Simulation summary

compound & symmetry & functional & ρλ along the worst axis [×10⁻¹⁶ Ω m²] \\
\hline
ZrIr4Si2 & Pnma & r²SCAN & 46.9 \\